Calculated properties

* gas-phase reaction Hf(NEtMe)(OMe)3 → Hf(OMe)3 + NEtMe: PBE0-D3(BJ) Hf-N bond length to the leaving ligand in the reactant 2.044 angstrom, total WMBO to the leaving ligand 0.92, reciprocal of the compliance constant of the bond that breaks 298 N/m, Bader charge of the leaving ligand in the reactant -0.61 e, De (frozen fragment geometries) 392 kJ mol⁻¹